Calculations on substitutional Al on the Pt site (site 4 of 7) in Co3 Mn1 Ni5 Pt7 (#44) (Al doping level: 14.3%) with DFT (PBEsol) yield a density of states within about 0.4 eV of the Fermi level of 1.240 states/eV per atom, a spin polarisation near the Fermi level of -34.05 %, a net spin moment of the cell of 11.72 μB and a largest spin moment on one atom of 2.827 μB.